DFT results

AgNa₂PO₄ (space group I4̄2m) | mBJ | electron effective mass m*: 0.60 m_e